ωB97X-D3(BJ) run on gaseous [LiCl]2, name: lithium chloride dimer finished: Hirshfeld (stockholder) charge of each Li atom = 0.44 e, Hirshfeld (stockholder) charge of each Cl atom = -0.44 e